Calculated properties

[DFT-PBEsol] L12 NbRu3: average DOS within approximately ±0.4 eV of the Fermi level = 1.091 states/eV per atom